DFT results

TaW₅ (Cmmm), at 3 GPa by r2SCAN => lattice constant a 4.489 angstrom, unit-cell parameter b 9.541 angstrom, c-axis length 4.489 angstrom, D_calc 19.00 g/cm3, nearest-neighbor distance averaged over all atoms 2.740 angstrom, shortest W nearest-neighbour distance 2.729 angstrom
ordered GaP₀.₅Sb₀.₅ (R3m), +2.4% uniaxial strain parallel to [0001] by r2SCAN => lattice constant a 4.080 angstrom, c-axis length 20.64 angstrom, D_calc 4.892 g/cm3, nearest-neighbor distance averaged over all atoms 2.456 angstrom, shortest Sb nearest-neighbour distance 2.579 angstrom, largest Sb–ligand distance in the first coordination shell 2.695 angstrom
MgHg₄Se₄Te (I4̄m2), biaxially strained by +2.4% in the (001) plane by r2SCAN => lattice constant a 4.529 angstrom, c-axis length 29.51 angstrom, D_calc 6.969 g/cm3, nearest-neighbor distance averaged over all atoms 2.683 angstrom, shortest Se nearest-neighbour distance 2.602 angstrom, largest Se–ligand distance in the first coordination shell 2.705 angstrom
TiAlO₃ (R3̄) by r2SCAN => lattice constant a 4.895 angstrom, c-axis length 13.76 angstrom, D_calc 4.287 g/cm3, nearest-neighbor distance averaged over all atoms 1.886 angstrom